DFT results

vdW-DF3-opt1 predicts that ScTi3 (space group P63/mmc) has a density of states within about 0.4 eV of the Fermi level of 1.302 states/eV per atom.
PET-OMat-S (machine-learned potential) predicts that Te substituting for Zn in zinc-blende ZnS (space group F-43m) (1 in 16) has a substitution energy of 3.7 eV.
hybrid DFT (HSE06) predicts that monoclinic Ge₂TeSe₄S₂ (space group Cm) (remark: doubtful: it includes the strain energy of another functional's geometry) has a formation energy of 0.0 eV/atom.
DFT (PBEsol) predicts that Ti substituting for Nb (Ti_Nb) (14-fold site) in trigonal Ta₂Nb₂W₇Mo (space group P3m1) (sublattice concentration 1/6) has a substitution energy of 0.0 eV.